Crystal, Symmetry, Case, Theory, Calculated electronic band gap [eV]
Ag2MgGeSe4, Aem2, -, HSE06 hybrid DFT, 0.0
C10H20MgO12, P-1, at 1.5 GPa, DD-r2SCANH, 6.1